Within r2SCAN+rVV10, CsNbSe2 in P63/mmc is found to have a shear modulus of 41 GPa and a Young's modulus of 101 GPa.
Within r²SCAN, Ta7Ru16Al9 in P4/mmm is found to have a shear modulus of 137 GPa and a Young's modulus of 349 GPa.
Al17CuBa7Se32 in P1 was studied in r²SCAN, where its shear modulus equals 18 GPa and its Young's modulus equals 45 GPa.
Within r2SCAN+rVV10, InSe2 in C2/m is found to have a shear modulus of 15 GPa and a Young's modulus of 39 GPa.
Within r²SCAN, NiCo2Li in Immm is found to have a shear modulus of 49 GPa and a Young's modulus of 128 GPa.
Within r2SCAN+U, IrTi11O24 in P2 is found to have a shear modulus of 98 GPa and a Young's modulus of 258 GPa.
SrGeO3 in I41/a was studied in r²SCAN, where its shear modulus equals 56 GPa and its Young's modulus equals 145 GPa.
Within r²SCAN, VZrC2 in P63/mmc is found to have a shear modulus of 151 GPa and a Young's modulus of 378 GPa.
Zn4Ni in Im-3m was studied in r²SCAN, where its shear modulus equals 49 GPa and its Young's modulus equals 125 GPa.
Within r2SCAN+rVV10, AlAgS2 in P-4m2 is found to have a shear modulus of 20 GPa and a Young's modulus of 56 GPa.
In2K in Imma was studied in r2SCAN+rVV10, where its shear modulus equals 13 GPa and its Young's modulus equals 34 GPa.
CdAu6Pd in I4/mmm was studied in r²SCAN, where its shear modulus equals 21 GPa and its Young's modulus equals 60 GPa.
TiZrHfSi4SbSe in Amm2 was studied in r²SCAN, where its shear modulus equals 86 GPa and its Young's modulus equals 204 GPa.
TiPb3O5 in Pmc21 was studied in r²SCAN, where its shear modulus equals 28 GPa and its Young's modulus equals 65 GPa.
Within r²SCAN, La2O2(O2) in P3121 is found to have a shear modulus of 51 GPa and a Young's modulus of 136 GPa.
Cu4AcNd3O12 in Im-3 was studied in r²SCAN, where its shear modulus equals 86 GPa and its Young's modulus equals 222 GPa.
Within r²SCAN, AlZr3Ge2Se3 in Pmmn is found to have a shear modulus of 76 GPa and a Young's modulus of 186 GPa.
GaInZnS4 in I-4 was studied in r2SCAN+rVV10, where its shear modulus equals 26 GPa and its Young's modulus equals 66 GPa.
CoFeTiSi in R-3m was studied in r²SCAN, where its shear modulus equals 132 GPa and its Young's modulus equals 327 GPa.
Nb12Ta7N20 in P-6m2 was studied in r²SCAN, where its shear modulus equals 223 GPa and its Young's modulus equals 549 GPa.
Na3LiC4O8 in P-1 was studied in r2SCAN+rVV10, where its shear modulus equals 20 GPa and its Young's modulus equals 51 GPa.
Hf6N2Po in C2221 was studied in r²SCAN, where its shear modulus equals 72 GPa and its Young's modulus equals 184 GPa.
La3Hf4N8 in R-3m was studied in r²SCAN, where its shear modulus equals 116 GPa and its Young's modulus equals 288 GPa.
Within r²SCAN, CuRuGe2 in Pmn21 is found to have a shear modulus of 61 GPa and a Young's modulus of 162 GPa.